DFT results

Task: estimate the r2SCAN meta-GGA result for ZrWO5 (space group Pmm2) (remark: doubtful: it includes the strain energy of another functional's geometry).
Answer: E<sub>form</sub> -2.73 eV atom⁻¹

Task: estimate the PW91 result for TaNbN<sub>2</sub> (space group Pm, monoclinic) (remark: doubtful: it includes the strain energy of another functional's geometry).
Answer: E<sub>form</sub> -1.19 eV atom⁻¹

Q: What does r2SCAN+D3(BJ) give for CsAgF<sub>2</sub> (space group R-3m, rhombohedral) (remark: doubtful: it includes the strain energy of another functional's geometry)?
A: The E<sub>form</sub> is -1.95 eV atom⁻¹.

Task: estimate the DFT-LDA result for a two-dimensional (2D) nanosheet of TaMoSe<sub>2</sub>S<sub>2</sub> (remark: doubtful: it includes the strain energy of another functional's geometry).
Answer: E<sub>form</sub> -0.91 eV atom⁻¹

Q: What does DFT-LDA give for 6H-zinc sulfide (started as P63mc (form 1))?
A: The E<sub>form</sub> is -0.88 eV atom⁻¹.
In experiments on ZnS (zincblende, F-43m), the formation enthalpy is -206 kJ/mol (298.15 K).

Q: What does optB86b-vdW give for NiCu<sub>2</sub>Al (space group P2/m, monoclinic) (remark: doubtful: it includes the strain energy of another functional's geometry)?
A: The E<sub>form</sub> is -0.24 eV atom⁻¹.

Q: What does BLYP give for MgSnN2 (space group P3m1)?
A: The E<sub>form</sub> is -0.25 eV atom⁻¹.

Q: What does PET-OMat-S (machine-learned potential) give for W<sub>6</sub>CdSiSe<sub>6</sub> (space group P-6, hexagonal)?
A: The E<sub>form</sub> is -0.03 eV atom⁻¹.

Task: estimate the DFT-LDA result for V<sub>4</sub>CN<sub>3</sub> (space group Cmmm, orthorhombic).
Answer: E<sub>form</sub> -1.37 eV atom⁻¹

Q: What does r2SCAN meta-GGA give for ZrRuSi<sub>4</sub> (space group Amm2, orthorhombic) (remark: doubtful: it includes the strain energy of another functional's geometry)?
A: The E<sub>form</sub> is -0.39 eV atom⁻¹.

Q: What does DFT (PBEsol) give for Sc2PbZrO6 (space group R32)?
A: The E<sub>form</sub> is -2.91 eV atom⁻¹.

Task: estimate the PBE+D3(BJ) result for ZrMo2ReS8 (space group P3m1).
Answer: E<sub>form</sub> -0.93 eV atom⁻¹

Task: estimate the DFT (PBEsol) result for MgZnPF (space group P-6m2, hexagonal).
Answer: E<sub>form</sub> -1.32 eV atom⁻¹

Task: estimate the PBE+D3(BJ) result for BiSbS3 (space group Cm).
Answer: E<sub>form</sub> -0.37 eV atom⁻¹

Task: estimate the DFT (PBEsol) result for Fe7Co5Ni2 (space group P2/m).
Answer: E<sub>form</sub> 0.01 eV atom⁻¹

Task: estimate the r2SCAN meta-GGA result for Mg₄SSeTe₂ (space group #156).
Answer: E<sub>form</sub> -1.27 eV atom⁻¹